{"compound": "Al3Ga3As4P2", "space_group": "Cm", "method": "DFT-PBE", "calculated E_g^dir [eV]": 1.299}
{"compound": "Ca3MnVO6", "space_group": "R-3c, no. 167", "method": "DFT-r2SCAN", "net magnetic moment μ [μB/atom]": 0.36}
{"compound": "GeSiO4", "space_group": "C2221, no. 20", "system": "+1% equibiaxial strain in (010)", "method": "DFT-PBEsol", "strain energy E_s [meV atom⁻¹]": 0.405, "average in-plane stress (σ_xx + σ_yy)/2 (tensile > 0) [GPa]": 0.436}
{"compound": "PtPd2Ni5Si8", "space_group": "Pm", "system": "-4.5% biaxial strain in the (100) plane", "method": "DFT-PBEsol", "V/N [Å3/atom]": 12.4}
{"compound": "rutile TaO2", "system": "+0.5% equibiaxial strain in (001)", "method": "DFT-r2SCAN", "D(E) averaged from about 0.2 eV below to about 0.2 eV above E_F [states/eV per atom]": 0.346, "strain energy E_s [meV atom⁻¹]": 0.826, "average in-plane stress (σ_xx + σ_yy)/2 (tensile > 0) [GPa]": 2.673}
{"compound": "Y2Si2O7", "space_group": "P21/m, no. 11", "system": "+2% [100] uniaxial strain, lateral dimensions fixed", "method": "DFT-PBEsol", "directionally averaged hole effective mass (harmonic mean) [m_0]": 4.556, "strain energy E_s [meV atom⁻¹]": 2.496, "applied uniaxial stress (σ > 0 for tension) [GPa]": 3.260}
{"compound": "NbZrCrN3", "space_group": "I4mm, no. 107", "system": "+0.5% equibiaxial strain in (001)", "method": "DFT-PBE", "cell parameter a [Å]": 3.158, "unit-cell parameter c [Å]": 13.15, "crystal density [g/cm^3]": 7.044, "nearest-neighbor distance averaged over all atoms [Å]": 2.089, "minimum first-shell coordination distance d_min of Zr [Å]": 2.118, "d_max from Zr to its first coordination shell [Å]": 2.317}
{"compound": "Ni2Cu3", "space_group": "C2/m, no. 12", "system": "-4.5% biaxial strain in (001), no Poisson relaxation", "method": "DFT-PBEsol", "remark": "doubtful: the average over energy may be far from the value at the Fermi level itself, and can even change the other way", "D(E) averaged from about 0.2 eV below to about 0.2 eV above E_F [states/eV per atom]": 0.685}